Calculated properties

HSE06@PBE run on BiSbTe3 (#160), 2D slab, 2 layers thick (remark: doubtful) finished: electron affinity χ = 4.2 eV
DFT (LDA) run on SiO2 (#9), (010) surface plane, 8.8 Å thick film finished: electron affinity χ = 5.2 eV; vs experiment: SiO2 (phase not stated): electron affinity 0.9 eV
PBE0@PBE run on HfSnO4 (#14), (001) surface plane, 8.1 Å thick film finished: electron affinity χ = 3.6 eV
DFT-PBEsol run on ordered Mg0.25Zn0.75O (#156), (11-20) surface plane, 8.1 Å thick film finished: electron affinity χ = 4.2 eV
PBE+D3(BJ) run on ordered AlP0.5As0.5 (#160), (11-20) surface plane, 7.9 Å thick film finished: electron affinity χ = 4.3 eV
DFT-PBE run on ilmenite-type ZnSnO3 (R-3), (0001) surface, 9.5 Å film finished: electron affinity χ = 4.9 eV
DFT-PBE run on Bi2Te2S, point defect V_Te⁰ in a sheet, supercell size: 35 atoms finished: electron affinity χ = 4.4 eV
DFT (LDA) run on In2CS (R3m), (11-20) surface, 3.8 Å film finished: electron affinity χ = 4.2 eV